Si, Nᵢ–Oᵢ pair, defect charge -1, Cs point symmetry | RPBE at r2SCAN's lattice | mean distance from O to 2 Si neighbours (for the defect's O, 64-site cell, one k-point): 1.664 Å | mean distance from N to 3 Si neighbours (for the defect's N, 64-site cell, one k-point): 1.750 Å